Formula & Case & Functional & Remark & Result \\
\hline
Cl-terminated Ge(100)-(2×1) (one Cl per dimer atom) & O atom (in O4Ru; bonded to Ru) of reacted RuO4 (inserted into a surface bond), coverage 0.78 per nm² & r²SCAN ΔSCF on r²SCAN+rVV10 geometries & not checked against measurements; other products may be lower & O 1s BE shift, initial-state part (reference: O bonded to Ru in gas-phase RuO4) -0.03 eV \\
(0001) face of hexagonal-phase La2O3 after hydroxylation, with OH at an areal density of 10.0 nm⁻² & surface O atom (bonded to 2 La, and to Al of the adsorbate; accepting an H bond from O; 0.4 Å below the adsorbate-free surface's top heavy atom) beside the adsorbed product of the step O-H* + O-AlMe2* → (O)2AlMe* + CH4 (earlier: AlMe3 monomer binds at O-H and loses Me as CH4), coverage 0.83 per nm² & r²SCAN ΔSCF on r²SCAN+rVV10 geometries & its lab check passed, but had no case like this; one of several forms of this termination; the surface is metastable, as it has a lower form; the substrate's O line converged slowly; the product may have lower forms & initial-state contribution to the O 1s core-level shift relative to the substrate peak -0.07 eV \\
SiO2/Si0.5Ge0.5(001) strained to Si & O atom (bonded to 2 Si at 1.62 Å with an angle of 128°; 2.5 Å from the defect's centre; 3.6 Å into the amorphous SiO2 from the interface) at interstitial H (charge 0; spin moment 1 μB; 1.8 Å into the amorphous SiO2 from the interface) in a stack & PBEsol ΔSCF on HSE06 geometries & atoms' shifts narrowly missed their lab check; one small model of the interface; the alloy is an ordered stand-in & O 1s initial-state shift with respect to the average binding energy in the interior of the amorphous SiO2 without the defect -0.10 eV; final-state contribution to the O 1s core-level shift relative to the mean line inside defect-free amorphous SiO2 -0.33 eV \\
α-Al2O3 (0001) (hydroxylated, bridging OH: 15.3 nm⁻²) & O atom (in C4H10O2Sb; bonded to C and Sb; accepting an H bond from O; one of 2 alike) of the adsorbed product of the step O-H* + Sb(OEt)3 → O-Sb(OEt)2* + EtOH, coverage 0.73 per nm² & r²SCAN ΔSCF on r²SCAN+rVV10 geometries & not checked against measurements; the product may have lower forms & initial-state part of the O 1s shift (relative to O bonded to C and Sb in gaseous Sb(OEt)3) -0.72 eV \\
hydroxylated β-Ga2O3(010) surface with 5.8 terminal and 5.8 bridging OH groups per nm² & O atom (in HO2; bonded to H and O) of the adsorbed product of the step OH* + H2O2 → OOH* + H2O, coverage 0.73 per nm² & r²SCAN ΔSCF on r²SCAN+rVV10 geometries & not checked against measurements; the product may have lower forms & initial-state O 1s core-level shift vs. O bonded to H and O in gas-phase H2O2 0.06 eV \\
amorphous SiO2 with a surface OH density of 4.1 nm⁻² & surface O atom (bonded to Si; accepting an H bond from O; 0.7 Å below the adsorbate-free surface's top heavy atom) beside intact adsorbed OH, coverage 0.69 per nm² & r²SCAN ΔSCF on r²SCAN+rVV10 geometries & its lab check passed, but had no case like this; one small patch, and a learned potential made the glass; the surface is metastable, as it has a lower form; a bond of the surface opens; about the mean of a spin-split line & initial-state contribution to the O 1s core-level shift relative to the substrate peak 1.02 eV \\